Q: What does r2SCAN give for Sr2AuSn3 (space group #69)?
A: The small-sphere absorption in water over the 400–700 nm range is 13 μm²/μm³ and the small-sphere absorption in water over the 700–1350 nm range is 5.9 μm²/μm³.

Q: What does r2SCAN give for Ni3Sb (space group #221)?
A: The small-sphere absorption in water over the 400–700 nm range is 20 μm²/μm³ and the small-sphere absorption in water over the 700–1350 nm range is 3.2 μm²/μm³.